Computed values

DFT (r2SCAN) predicts that a (1 0 0) slab of NbTi5C4 (space group No. 12) has a surface energy of 1.83 J/m2.
DFT (r2SCAN) predicts that the (10-13) surface of Zr2Mo3C5 (space group P-6m2) has a surface energy of 2.68 J/m2.
r2SCAN+rVV10 gives the (0001) surface of NaLaTe2 (space group R-3m) a surface energy of 0.42 J/m2.
r2SCAN+rVV10 predicts that a (0001) slab of RbSbO3 (space group No. 182) has a surface energy of 0.29 J/m2.
DFT (r2SCAN) gives the (102) surface of Co2TaGe (space group I4/mmm) a surface energy of 2.13 J/m2.
DFT (r2SCAN) gives a (0 0 1) slab of BaTiP2O8 (space group No. 12) a surface energy of 0.73 J/m2.
r2SCAN+rVV10 predicts that the (210) surface of Mg4CdS5 (space group I-4) has a surface energy of 0.73 J/m2.
DFT (r2SCAN) predicts that a (0 0 1) slab of NiMgLi8 (space group No. 129) has a surface energy of 0.39 J/m2.
DFT (r2SCAN) predicts that a (11-20) slab of Al5NiCo3Mn (space group No. 160) has a surface energy of 1.91 J/m2.
DFT (r2SCAN) predicts that a (1 1 1) slab of tetragonal Cr2B (NM calculation) has a surface energy of 3.92 J/m2.
r2SCAN+rVV10 gives a (1 0 0) slab of AlZnHgCuTe4 (space group No. 82) a surface energy of 0.57 J/m2.
r2SCAN+rVV10 gives a (1 1 1) slab of W2Nb3Si3C (space group No. 123) a surface energy of 1.86 J/m2.